Calculated properties

1. AgPdAl2 (space group Fm-3m): GGA-PBEsol density of states within about 0.2 eV of the Fermi level 0.204 states/eV per atom, shear modulus (Hill average) 40.88 GPa, Young's modulus (Hill average) 112.0 GPa, elastic constant C11 163.1 GPa, elastic constant C12 132.8 GPa, elastic constant C44 77.35 GPa